Calculated properties

With r²SCAN, we obtain for interstitial H in amorphous In-Zn oxide (In:Zn = 1:5) (charge -1, as a hydroxyl whose O is bonded to Zn at 2.07 Å, Zn at 2.10 Å, In at 2.20 Å, with the next O 1.91 Å from H) (remark: a learned potential made the glass; this method's wavenumbers just missed their lab check) a harmonic ν(O-H) of 3404 cm^-1, an O–H distance of 0.982 angstrom and a H Bader charge of 0.60 e.
Calculations on zirconium digermanide (space group Cmcm) (axes c < a < b) with r²SCAN + Boltzmann transport with electron-phonon scattering (remark: this method missed its lab check) yield an a-axis phonon-limited resistivity at 295 K of 20.2 uOhm cm, a ρph along the b axis at 295 K of 73.6 uOhm cm, a c-axis phonon-limited resistivity at 295 K of 19.6 uOhm cm, a 295 K lattice-scattering resistivity ρph (harmonic mean over the three principal axes) of 26.3 uOhm cm and a λ_mfp at 295 K, from ρλ/ρe-ph of 9.13 nm.
Calculations on interstitial B in zinc-blende InAs (space group F-43m) with HSE06 (remark: a lower state may be missing; this method missed its lab check) yield a lowest thermodynamically stable charge state of 0.00 e.
With optB88-vdW//rev-vdW-DF2, we obtain for H2O surface species on a CoSi2(111) slab with silicon termination (remark: the same calculation in rev-vdW-DF2 missed its lab check) a binding energy to the surface (negative if bound) of -0.32 eV.
With harmonic transition-state theory on optB88-vdW//rev-vdW-DF2, we obtain for the reaction HF* → F* + H* on Mo(110) precovered with 10.7 O per nm² (1.12 nm² cell) (remark: the same calculation in rev-vdW-DF2 missed its lab check on clean surfaces' barriers; the layer rearranges into a lower form than its reference; the layer has a lower arrangement that the search missed) a lg(k_rev/s⁻¹) at 300 °C, site-normalised, unit coverages of -3.3.
Calculations on an N atom (bonded to 2 C and Sn) of intact adsorbed Sn(NMe2)4 on bare NiAl(110) (coverage 1.08 per nm²) with r²SCAN ΔSCF on r²SCAN+rVV10 geometries (remark: not checked against measurements; partly dissociated, with a bond stretched by over 18%; the hole is probably overscreened in this small cell; a charge-transfer final state, so the main line may lie higher) yield a vacuum-referenced N 1s binding-energy shift (using the adsorbate-free surface work function) relative to N bonded to 2 C and Sn in gaseous Sn(NMe2)4 of -0.45 eV and a final-state (screening) part of the N 1s shift (relative to N bonded to 2 C and Sn in gaseous Sn(NMe2)4, after adding the adsorbate-free surface's work function) of -1.57 eV.
Calculations on an O atom (bonded to 2 Si at 1.61 to 1.63 Å with an angle of 142°; 5.7 Å into the amorphous SiO2 from the interface at the Si face (0001) of 4H-SiC) in a stack of SiO2 on the polar faces of 4H-SiC (model 3) with r²SCAN ΔSCF on HSE06 geometries (remark: atoms' shifts narrowly missed their lab check; one small model of the interface) yield an EB − ⟨EB⟩ for O 1s (average taken inside the amorphous SiO2) of 0.01 eV.
With r²SCAN, we obtain for an O atom (bonded to 1 In and 2 Ga at 1.83 to 2.14 Å) in reduced-density amorphous InGaZnO4 (ρ = 5.53 g cm⁻³) (defect-free, quenched sample 5) (remark: such values missed their lab check; a learned potential made the glass) a ¹⁷O quadrupolar coupling constant C_Q of 5.32 MHz and an EFG asymmetry parameter η of 0.69.